{"compound": "CoPt", "system": "(001) film, about 9 Å thick ({10-10} on the underlying hexagonal axes), with Rh for the outermost Pt", "method": "GGA-PBEsol", "mean distance to the closest neighbouring atom [Å]": 2.527, "thickness d from the bottommost to the topmost atom [Å]": 7.250, "distance from a substituted site to the nearest host atom in the film [Å]": 2.477}
{"compound": "Mg2AsI", "space_group": "R3m", "system": "neutral arsenic vacancy (VAs), 28-atom host supercell", "method": "LAK", "largest local spin magnetic moment μ_spin [Bohr magnetons]": 0.032}
{"compound": "Mg2CdZn3S6", "space_group": "P3m1", "method": "PBE0@PBE", "calculated widest band gap in the vicinity of the Fermi level [eV]": 3.641, "calculated HOMO-LUMO energy gap ΔEHL [eV]": 3.641}
{"compound": "hafnium tantalum niobium carbide HfTa2NbC4", "space_group": "P2/m", "system": "neutral hafnium antisite on the tantalum site (HfTa) (site 2 of 2), 32-site supercell, all Δμ = 0 relative to the elemental phases", "method": "GGA-PBEsol", "defect formation enthalpy ΔHf [eV]": -0.6}
{"compound": "WMo2", "space_group": "P-3m1", "system": "(0001) surface, 5.4 Å film", "method": "GGA-PBEsol", "density of electronic states g(E) within roughly 0.2 eV on either side of the Fermi level [states/eV per atom]": 1.148}
{"compound": "CsCdBr3", "space_group": "P63/mmc", "system": "(10-10) surface, 20.5 Å film", "method": "revPBE", "CBM depth below vacuum [eV]": 2.4}
{"compound": "Ta2O5", "space_group": "Cmmm", "system": "(110) surface, 11.0 Å film", "method": "GGA-PBE", "CBM depth below vacuum [eV]": 4.2, "measured": "Ta2O5 (phase not stated): electron affinity 3.2 eV"}
{"compound": "ordered Cs0.5Rb0.5TlBr0.5Cl2.5", "space_group": "Imm2", "method": "r²SCAN", "remark": "doubtful: it includes the strain energy of another functional's geometry", "ΔH_mix relative to Cs2Tl2BrCl5 (I4mm) and Rb2Tl2BrCl5 (I4mm) [meV/atom]": 0.189}